First-principles data

SrInGaP2 (P63mc) / DFT (r2SCAN) / total magnetic moment per atom: 0.00 μ_B/atom
La5Ge3P (P63/mcm) / r2SCAN+rVV10 / total magnetic moment per atom: 0.00 μ_B/atom
HgHCO3 (P21/c) / HSE06+D3 / total magnetic moment per atom: 0.00 μ_B/atom
PtN4Cl4 (I4/m) / r2SCAN+D4 / total magnetic moment per atom: 0.00 μ_B/atom